Calculations on a Fe–In defect pair (Fe_Ga–In_Ga) in wurtzite gallium mononitride (space group P63mc) (charge 0, spin 5/2, about Cs symmetry, nucleus: Ga with 4 N at 1.93 to 1.96 Å, 3.22 Å from the atom with the most spin, mean of 2 alike) with DD-PBE0 on HSE06 geometries yield a ⁶⁹Ga quadrupolar coupling constant CQ of -4.01 MHz and a Voronoi spin population of the atom of 0.011 electrons.